strontium gallium molybdenum oxide (SrGaMoO5) (C2/c, no. 15) | r2SCAN+U | mean local plus induced spin moment per Mo atom: 1 Bohr magnetons
scandium cobalt silicide (Sc3Co2Si4) (C2/m, no. 12) | r2SCAN | L* value: 75 | a*: -2 | b*: 5 | C*ab: 5
Cu-Ag-Au-Zn compound CuAgAu4Zn2 (R-3m, no. 166) | r2SCAN | modulus of rigidity: 17.2 GPa | elastic modulus (E): 49.6 GPa | Poisson's ratio σ: 0.44 | ρ_calc: 14.3 g/cm3 | incompressibility K: 135 GPa | AU: 21
sodium chromium neptunium oxide (Na2CrNpO6) (P2_1/c, no. 14) | r2SCAN+U | Cr-projected spin moment magnitude from a calculation with spin-orbit coupling: 2.32 Bohr magnetons | Np-projected spin moment magnitude from a calculation with spin-orbit coupling: 0.27 Bohr magnetons | total spin magnetic moment with spin-orbit coupling: 2.97 μB per formula unit
Mg-Rh-Zn compound MgRh5Zn6 (Immm, no. 71) | r2SCAN | density of states at the Fermi level: 0.28 per eV per atom
Tutton salt K2Mg(SO4)2·6H2O | r2SCAN | band-gap shift per unit pressure: 164 meV/GPa | computed band-gap deformation potential dE_g/d ln V: -4.42 eV | computed logarithmic volume derivative of the minimum direct bandgap: -4.40 eV | incompressibility K: 27.0 GPa
Ca3MoO6 (P21/c) | r2SCAN | elastic tensor component C11: 216 GPa | elastic tensor component C12: 101 GPa | elastic tensor component C13: 75.7 GPa | elastic tensor component C22: 242 GPa | elastic tensor component C23: 74.0 GPa | elastic tensor component C33: 218 GPa
KLa(SO4)2·H2O (P3_221, no. 154) | r2SCAN | magnitude of e²qQ/h at the La site: 21.1 MHz | max. NQR freq. (La): 4.04 MHz | zz component of the H electric-field-gradient tensor in its principal axis system: 4.14 ×10²¹ V/m² | electric field gradient asymmetry η at the hydrogen nucleus: 0.12 | magnitude of e²qQ/h at the H site: 0.286 MHz | max. NQR freq. (H): 0.223 MHz